| compound | symmetry | theory | result |
|---|---|---|---|
| Cm3SbO7 | Cmcm | DFT (r2SCAN) | average QTAIM atomic volume of Cm 17.2 Å³; average atomic basin volume of antimony from Bader analysis 9.2 Å³; average atomic basin volume of oxygen from Bader analysis 13.8 Å³ |
| MnRhPd6 intermetallic | C2/m | DFT (r2SCAN) | average atomic basin volume of manganese from Bader analysis 10.8 Å³; average atomic basin volume of rhodium from Bader analysis 14.9 Å³; average atomic basin volume of palladium from Bader analysis 15.5 Å³ |
| titanium tantalum boride TiTaB3 | Cmcm | DFT (r2SCAN) | average atomic basin volume of titanium from Bader analysis 8.4 Å³; average atomic basin volume of tantalum from Bader analysis 12.8 Å³; average atomic basin volume of boron from Bader analysis 9.0 Å³ |
| magnesium iron vanadium oxide Mg30FeVO32 | P4/mmm | r²SCAN+U | average atomic basin volume of magnesium from Bader analysis 4.5 Å³; average atomic basin volume of iron from Bader analysis 9.0 Å³; average atomic basin volume of vanadium from Bader analysis 9.4 Å³; average atomic basin volume of oxygen from Bader analysis 14.0 Å³ |
| Tl6OSe2 | C2/m | r²SCAN+rVV10 | average atomic basin volume of thallium from Bader analysis 29.1 Å³; average atomic basin volume of oxygen from Bader analysis 14.5 Å³; average atomic basin volume of selenium from Bader analysis 30.9 Å³ |
| Fr3TcO4 | Pmn21 | r²SCAN+rVV10 | average atomic basin volume of francium from Bader analysis 42.4 Å³; average atomic basin volume of technetium from Bader analysis 13.7 Å³; average atomic basin volume of oxygen from Bader analysis 19.3 Å³ |
| Zr6WRh5 intermetallic | Immm | DFT (r2SCAN) | average atomic basin volume of zirconium from Bader analysis 13.6 Å³; average atomic basin volume of tungsten from Bader analysis 22.9 Å³; average atomic basin volume of rhodium from Bader analysis 21.8 Å³ |
| LaCrAl5 intermetallic | P4/mmm | DFT (r2SCAN) | average atomic basin volume of lanthanum from Bader analysis 21.9 Å³; average atomic basin volume of chromium from Bader analysis 19.4 Å³; average atomic basin volume of aluminum from Bader analysis 20.0 Å³ |
| hafnium rhodium silicide Hf4Rh7Si6 | Im-3m | DFT (r2SCAN) | average atomic basin volume of hafnium from Bader analysis 12.7 Å³; average atomic basin volume of rhodium from Bader analysis 17.4 Å³; average atomic basin volume of silicon from Bader analysis 13.9 Å³ |
| La3Au2Sn2 | C2/m | DFT (r2SCAN) | average atomic basin volume of lanthanum from Bader analysis 24.6 Å³; average atomic basin volume of gold from Bader analysis 28.2 Å³; average atomic basin volume of tin from Bader analysis 36.9 Å³ |
| Ta7W intermetallic | R-3m | DFT (r2SCAN) | average atomic basin volume of tantalum from Bader analysis 17.4 Å³; average atomic basin volume of tungsten from Bader analysis 19.9 Å³ |
| CeAuSn | P63mc | DFT (r2SCAN) | average atomic basin volume of cerium from Bader analysis 21.9 Å³; average atomic basin volume of gold from Bader analysis 27.9 Å³; average atomic basin volume of tin from Bader analysis 26.4 Å³ |
| Ca2Au3Ga4 intermetallic | Cmce | DFT (r2SCAN) | average atomic basin volume of calcium from Bader analysis 14.1 Å³; average atomic basin volume of gold from Bader analysis 25.3 Å³; average atomic basin volume of gallium from Bader analysis 18.2 Å³ |
| Y2SiO4S | Pbcm | DFT (r2SCAN) | average atomic basin volume of yttrium from Bader analysis 12.8 Å³; average atomic basin volume of silicon from Bader analysis 2.7 Å³; average atomic basin volume of oxygen from Bader analysis 13.8 Å³; average atomic basin volume of sulfur from Bader analysis 28.3 Å³ |
| V2Se3S | P-6m2 | r²SCAN+rVV10 | average atomic basin volume of vanadium from Bader analysis 9.6 Å³; average atomic basin volume of selenium from Bader analysis 25.4 Å³; average atomic basin volume of sulfur from Bader analysis 23.6 Å³ |
| IF3 | Pnma | r²SCAN+rVV10 | average atomic basin volume of iodine from Bader analysis 23.0 Å³; average atomic basin volume of fluorine from Bader analysis 14.1 Å³ |
| SmPtSn | Pnma | DFT (r2SCAN) | average atomic basin volume of samarium from Bader analysis 18.7 Å³; average atomic basin volume of platinum from Bader analysis 27.1 Å³; average atomic basin volume of tin from Bader analysis 21.9 Å³ |
| LiAc2SbS6 | P21/c | DFT (r2SCAN) | average atomic basin volume of lithium from Bader analysis 3.6 Å³; average atomic basin volume of actinium from Bader analysis 24.2 Å³; average atomic basin volume of antimony from Bader analysis 14.5 Å³; average atomic basin volume of sulfur from Bader analysis 28.4 Å³ |
| Ca2Pt3CuSn4 intermetallic | P-4m2 | DFT (r2SCAN) | average atomic basin volume of calcium from Bader analysis 15.0 Å³; average atomic basin volume of platinum from Bader analysis 28.3 Å³; average atomic basin volume of copper from Bader analysis 17.5 Å³; average atomic basin volume of tin from Bader analysis 22.1 Å³ |
| ScTaNi2Sn2 intermetallic | R3m | DFT (r2SCAN) | average atomic basin volume of scandium from Bader analysis 11.3 Å³; average atomic basin volume of tantalum from Bader analysis 16.5 Å³; average atomic basin volume of nickel from Bader analysis 16.9 Å³; average atomic basin volume of tin from Bader analysis 23.7 Å³ |
| TiCuGa | P63/mmc | DFT (r2SCAN) | average atomic basin volume of titanium from Bader analysis 11.0 Å³; average atomic basin volume of copper from Bader analysis 15.3 Å³; average atomic basin volume of gallium from Bader analysis 16.8 Å³ |
| nickel vanadium selenide Ni2VSe4 | P-42m | r²SCAN+rVV10 | average atomic basin volume of nickel from Bader analysis 13.7 Å³; average atomic basin volume of vanadium from Bader analysis 10.2 Å³; average atomic basin volume of selenium from Bader analysis 29.7 Å³ |
| CoGa2Al6 | P-62m | DFT (r2SCAN) | average atomic basin volume of cobalt from Bader analysis 29.7 Å³; average atomic basin volume of gallium from Bader analysis 25.5 Å³; average atomic basin volume of aluminum from Bader analysis 10.0 Å³ |
| La2NF2 | P-3m1 | r²SCAN+rVV10 | average atomic basin volume of lanthanum from Bader analysis 20.4 Å³; average atomic basin volume of nitrogen from Bader analysis 16.9 Å³; average atomic basin volume of fluorine from Bader analysis 13.3 Å³ |
| RaGa2GeSe6 | P1 | r²SCAN+rVV10 | average atomic basin volume of radium from Bader analysis 32.8 Å³; average atomic basin volume of gallium from Bader analysis 14.2 Å³; average atomic basin volume of germanium from Bader analysis 15.4 Å³; average atomic basin volume of selenium from Bader analysis 32.2 Å³ |
| cesium lead fluoride Cs3Pb4F12 | Im-3m | DFT (r2SCAN) | average atomic basin volume of cesium from Bader analysis 35.4 Å³; average atomic basin volume of lead from Bader analysis 20.4 Å³; average atomic basin volume of fluorine from Bader analysis 17.2 Å³ |
| yttrium ruthenium boride Y3RuB7 | Cmcm | DFT (r2SCAN) | average atomic basin volume of yttrium from Bader analysis 13.7 Å³; average atomic basin volume of ruthenium from Bader analysis 14.4 Å³; average atomic basin volume of boron from Bader analysis 10.5 Å³ |
| barium silver americium selenide BaAgAmSe3 | Cmcm | r²SCAN+rVV10 | average atomic basin volume of silver from Bader analysis 20.3 Å³; average atomic basin volume of barium from Bader analysis 27.1 Å³; average atomic basin volume of americium from Bader analysis 20.8 Å³; average atomic basin volume of selenium from Bader analysis 31.9 Å³ |
| potassium thallium copper chloride K2TlCu2Cl6 | C2/m | r²SCAN+U+rVV10 | average atomic basin volume of potassium from Bader analysis 22.6 Å³; average atomic basin volume of thallium from Bader analysis 32.4 Å³; average atomic basin volume of copper from Bader analysis 15.1 Å³; average atomic basin volume of chlorine from Bader analysis 33.1 Å³ |
| lanthanum gold germanide La3Au4Ge4 | Immm | DFT (r2SCAN) | average atomic basin volume of lanthanum from Bader analysis 22.6 Å³; average atomic basin volume of gold from Bader analysis 24.8 Å³; average atomic basin volume of germanium from Bader analysis 20.6 Å³ |
| C26H38N6Ni | C2/m | r²SCAN+rVV10 | average atomic basin volume of nitrogen from Bader analysis 14.8 Å³; average atomic basin volume of hydrogen from Bader analysis 6.7 Å³; average atomic basin volume of nickel from Bader analysis 12.7 Å³; average atomic basin volume of carbon from Bader analysis 10.0 Å³ |
| yttrium nickel oxide YNiO3 | R-3c | r²SCAN+U | average atomic basin volume of yttrium from Bader analysis 12.2 Å³; average atomic basin volume of nickel from Bader analysis 7.1 Å³; average atomic basin volume of oxygen from Bader analysis 11.1 Å³ |